{"compound": "Ba1 Cu1 Ge1 In2", "space_group": "I4mm, no. 107", "method": "r2SCAN", "principal EFG component V_zz at the Ge site [×10²¹ V/m²]": -2.63, "Ge-site field-gradient asymmetry parameter": 0.00, "unsigned quadrupole coupling constant (QCC) of Ge [MHz]": 12.5, "highest Ge NQR frequency [MHz]": 2.08}
{"compound": "SrSc2In3", "space_group": "P4/mmm", "method": "r2SCAN", "principal EFG component V_zz at the Sr site [×10²¹ V/m²]": -3.10, "Sr-site field-gradient asymmetry parameter": 0.00, "unsigned quadrupole coupling constant (QCC) of Sr [MHz]": 22.8, "highest Sr NQR frequency [MHz]": 3.81, "principal EFG component V_zz at the Sc site [×10²¹ V/m²]": 0.87, "Sc-site field-gradient asymmetry parameter": 0.00}
{"compound": "BaCa2Pd", "space_group": "Cmcm", "method": "r2SCAN", "principal EFG component V_zz at the Ba site [×10²¹ V/m²]": -4.88, "Ba-site field-gradient asymmetry parameter": 0.36, "unsigned quadrupole coupling constant (QCC) of Ba [MHz]": 27.8, "highest Ba NQR frequency [MHz]": 14.2, "principal EFG component V_zz at the Ca site [×10²¹ V/m²]": 0.88, "Ca-site field-gradient asymmetry parameter": 0.52}
{"compound": "Cu1 Ir1 Ni2 O6", "space_group": "P1, no. 1", "method": "r2SCAN+U", "principal EFG component V_zz at the Cu site [×10²¹ V/m²]": -20.8, "Cu-site field-gradient asymmetry parameter": 0.24, "unsigned quadrupole coupling constant (QCC) of Cu [MHz]": 111, "highest Cu NQR frequency [MHz]": 55.9}
{"compound": "Al3 Mn1 Sc2", "space_group": "P6_3/mmc, no. 194", "method": "r2SCAN", "principal EFG component V_zz at the Sc site [×10²¹ V/m²]": 0.73, "Sc-site field-gradient asymmetry parameter": 0.00, "unsigned quadrupole coupling constant (QCC) of Sc [MHz]": 3.89, "highest Sc NQR frequency [MHz]": 0.833, "principal EFG component V_zz at the Mn site [×10²¹ V/m²]": 0.80, "Mn-site field-gradient asymmetry parameter": 0.00}
{"compound": "CsAg2IBr2", "space_group": "P21/m", "method": "r2SCAN+rVV10", "principal EFG component V_zz at the Cs site [×10²¹ V/m²]": 3.32, "Cs-site field-gradient asymmetry parameter": 0.56, "unsigned quadrupole coupling constant (QCC) of Cs [MHz]": 0.276, "highest Cs NQR frequency [MHz]": 0.057, "principal EFG component V_zz at the Ag site [×10²¹ V/m²]": 3.44, "Ag-site field-gradient asymmetry parameter": 0.64}
{"compound": "Fe1 Se4 Ta2", "space_group": "C2/m, no. 12", "method": "r2SCAN", "principal EFG component V_zz at the Fe site [×10²¹ V/m²]": 14.3, "Fe-site field-gradient asymmetry parameter": 0.45, "principal EFG component V_zz at the Ta site [×10²¹ V/m²]": 5.10, "Ta-site field-gradient asymmetry parameter": 0.73, "unsigned quadrupole coupling constant (QCC) of Ta [MHz]": 391, "highest Ta NQR frequency [MHz]": 79.0}
{"compound": "CsBr2F11", "space_group": "I4/mcm", "method": "r2SCAN", "principal EFG component V_zz at the Cs site [×10²¹ V/m²]": -1.58, "Cs-site field-gradient asymmetry parameter": 0.04, "unsigned quadrupole coupling constant (QCC) of Cs [MHz]": 0.131, "highest Cs NQR frequency [MHz]": 0.028, "principal EFG component V_zz at the Br site [×10²¹ V/m²]": -11.5, "Br-site field-gradient asymmetry parameter": 0.00}